reduced-density amorphous InGaZnO4 (ρ = 5.53 g cm⁻³), In atom (bonded to 5 O; 2.46 Å from the defect) at an O vacancy (charge +2; the missing O was bonded to 1 In, 1 Ga and 2 Zn; nearest metals Ga at 2.4 Å, In at 2.5 Å, Zn at 2.5 Å, Zn at 2.8 Å and Ga at 3.2 Å); r2SCAN meta-GGA (remark: such values missed their lab check, which had only other elements; a learned potential made the glass); ¹¹⁵In C_Q: -382 MHz; asymmetry parameter of the nuclear quadrupole interaction: 0.67
a-In-Ga-O (cation ratio In:Ga = 1:1), In atom (bonded to 5 O; 3.80 Å from the defect) at an O vacancy holding one H (charge +1; as H on metal; the missing O was bonded to 1 In and 3 Ga; nearest metals Ga at 1.8 Å, In at 2.0 Å, Ga at 2.5 Å, Ga at 2.7 Å and Ga at 3.0 Å); LAK on r2SCAN geometries (remark: such values missed their lab check, which had only other elements; a learned potential made the glass); ¹¹⁵In C_Q: -299 MHz
a-In-Zn-O (cation ratio In:Zn = 2:1), In atom (bonded to 5 O and 1 H; to 5 O without the defect; 1.99 Å from the defect) at an O vacancy holding one H (charge -1; as H on metal; the missing O was bonded to 3 In and 1 Zn; nearest metals In at 1.8 Å, In at 2.0 Å, Zn at 2.1 Å, In at 3.2 Å and In at 3.4 Å); LAK on r2SCAN geometries (remark: such values missed their lab check, which had only other elements; a learned potential made the glass; it may ionize in a larger cell; metals trap two of the electrons, and in HSE06 such forms are almost never as stable as charge +1; includes a lasting rearrangement of the glass); ¹¹⁵In C_Q: -155 MHz
amorphous In-Ga-Zn oxide (In:Ga:Zn = 4:2:3), In atom (bonded to 5 O at 2.03 to 2.21 Å), defect-free, quenched sample 5; HSE06 on r2SCAN geometries (remark: such values missed their lab check, which had only other elements; a learned potential made the glass); ¹¹⁵In C_Q: -229 MHz
a-In-Ga-O (cation ratio In:Ga = 3:1), In atom (bonded to 6 O; 2.87 Å from the defect) at interstitial H (charge -1; as H on metal; nearest metals In at 1.8 Å, In at 2.0 Å, Ga at 2.4 Å, In at 2.9 Å and In at 3.5 Å); LAK on r2SCAN geometries (remark: such values missed their lab check, which had only other elements; a learned potential made the glass; usually not the lowest form at this charge; includes a lasting rearrangement of the glass); ¹¹⁵In C_Q: -121 MHz
amorphous phase of In-Ga-Zn-O with 5:1:3 cation stoichiometry, In atom (bonded to 5 O; 3.59 Å from the defect) at an O vacancy holding two H (charge +2; as one H on metal and a hydroxyl; the missing O was bonded to 3 In and 1 Zn; nearest metals In at 2.1 Å, In at 2.1 Å, In at 2.6 Å, Zn at 2.7 Å and In at 3.6 Å); r2SCAN meta-GGA (remark: such values missed their lab check, which had only other elements; a learned potential made the glass; includes a lasting rearrangement of the glass); ¹¹⁵In C_Q: -165 MHz; asymmetry parameter of the nuclear quadrupole interaction: 0.27
amorphous phase of In-Ga-Zn-O with 2:2:1 cation stoichiometry, In atom (bonded to 5 O; 2.48 Å from the defect) at interstitial H (charge -1; as a hydroxyl; nearest metals Zn at 2.4 Å, Ga at 2.5 Å, In at 2.5 Å, In at 3.0 Å and Ga at 3.2 Å); HSE06 on r2SCAN geometries (remark: such values missed their lab check, which had only other elements; a learned potential made the glass; it may ionize in a larger cell; metals trap two of the electrons, and in HSE06 such forms are almost never as stable as charge +1); ¹¹⁵In C_Q: -172 MHz
a-In-Zn-O (cation ratio In:Zn = 1:5), In atom (bonded to 5 O at 2.08 to 2.25 Å), no defects, quench #1; HSE06 on r2SCAN geometries (remark: such values missed their lab check, which had only other elements; a learned potential made the glass); ¹¹⁵In C_Q: -179 MHz
amorphous phase of In-Ga-Zn-O with 4:1:1 cation stoichiometry, In atom (bonded to 6 O at 2.12 to 2.24 Å), no defects, quench #2; HSE06 on r2SCAN geometries (remark: such values missed their lab check, which had only other elements; a learned potential made the glass); ¹¹⁵In C_Q: 148 MHz
In2O3 (amorphous), In atom (bonded to 5 O; 3.90 Å from the defect) at interstitial H (charge -1; as a hydroxyl; nearest metals In at 2.7 Å, In at 2.8 Å, In at 2.9 Å, In at 3.0 Å and In at 3.1 Å); HSE06 on r2SCAN geometries (remark: such values missed their lab check, which had only other elements; a learned potential made the glass; it may ionize in a larger cell; metals trap two of the electrons, and in HSE06 such forms are almost never as stable as charge +1); ¹¹⁵In C_Q: -209 MHz
amorphous phase of In-Ga-Zn-O with 2:1:1 cation stoichiometry, In atom (bonded to 5 O and 1 H; to 6 O without the defect; 1.89 Å from the defect) at an O vacancy holding two H (charge 0; as two H on metals; the missing O was bonded to 1 In, 1 Ga and 1 Zn; nearest metals Zn at 1.5 Å, Ga at 2.0 Å, In at 2.2 Å, Ga at 2.8 Å and Zn at 3.7 Å); r2SCAN meta-GGA (remark: such values missed their lab check, which had only other elements; a learned potential made the glass); ¹¹⁵In C_Q: 165 MHz; asymmetry parameter of the nuclear quadrupole interaction: 0.85
a-In-Ga-O (cation ratio In:Ga = 2:1), In atom (bonded to 6 O; 2.62 Å from the defect) at interstitial H (charge +1; as a hydroxyl; nearest metals In at 2.6 Å, In at 2.6 Å, In at 2.9 Å, In at 3.2 Å and Ga at 3.4 Å); LAK on r2SCAN geometries (remark: such values missed their lab check, which had only other elements; a learned potential made the glass); ¹¹⁵In C_Q: -129 MHz
amorphous phase of In-Ga-Zn-O with 3:1:2 cation stoichiometry, In atom (bonded to 6 O; 3.51 Å from the defect) at an O vacancy holding one H (charge +1; as H on metal; the missing O was bonded to 3 In and 1 Zn; nearest metals Zn at 1.8 Å, In at 2.1 Å, In at 2.5 Å, In at 2.6 Å and Zn at 3.6 Å); r2SCAN meta-GGA (remark: such values missed their lab check, which had only other elements; a learned potential made the glass); ¹¹⁵In C_Q: -81 MHz; asymmetry parameter of the nuclear quadrupole interaction: 0.79
amorphous phase of In-Ga-Zn-O with 5:1:6 cation stoichiometry, In atom (neighbours O at 2.12, 2.14, 2.16, 2.16 and 2.22 Å; nearest metal Zn at 3.05 Å; 2.89 Å from the defect) at interstitial H (charge +1; as a hydroxyl; nearest metals Zn at 2.6 Å, Ga at 2.7 Å, Zn at 2.8 Å, Zn at 2.8 Å and In at 2.9 Å); LAK on r2SCAN geometries (remark: such values missed their lab check, which had only other elements; a learned potential made the glass); ¹¹⁵In C_Q: 244 MHz; asymmetry parameter of the nuclear quadrupole interaction: 0.70
amorphous phase of In-Ga-Zn-O with 10:1:1 cation stoichiometry, In atom (bonded to 6 O; 3.39 Å from the defect) at an O vacancy holding one H (charge +1; as H on metal; the missing O was bonded to 2 In, 1 Ga and 1 Zn; nearest metals In at 2.1 Å, Zn at 2.2 Å, In at 2.2 Å, Ga at 2.4 Å and In at 3.6 Å); LAK on r2SCAN geometries (remark: such values missed their lab check, which had only other elements; a learned potential made the glass; the sign means little, as η is near 1); ¹¹⁵In C_Q: -135 MHz